First-principles data

MgCdZn2S4 in I-42m, uniaxial strain ε = -1.5% along [110]
functional: r2SCAN
remark: without LO-TO splitting
highest optical phonon frequency at Γ: 376 1/cm